DFT results

## Ti2VC (P6_3/mmc)
HSEsol results
calculated energy band gap: 0.00 eV

## PbSe (P6_3/mmc)
HSE06 results
calculated energy band gap: 0.48 eV
expt.: PbSe (cubic, Fm-3m): band gap 0.28 eV

## AgCu2Al (Pmmn)
HISS results
calculated energy band gap: 0.00 eV

## CoSe2, film, in (100) orientation,, thickness: approx. 9 Å
rMS-RPBEl results
calculated energy band gap: 0.00 eV

## HfAsP(100) (P4/nmm), film thickness 14.3 Å
HISS results
calculated energy band gap: 0.00 eV

## Sb2SSeTe (C2/m), sheet, 2 layers
TM results
calculated energy band gap: 0.26 eV

## BaPt2Zn4, film, in (100) orientation,, thickness: approx. 8 Å, indexing: ordered cell, substitution: Ga for outermost Zn
HSE06 results
calculated energy band gap: 0.00 eV

## ordered Sb2S0.5Te2.5 (Cm), ultrathin sheet, number of layers: 2
HSE06+D3 results
calculated energy band gap: 0.60 eV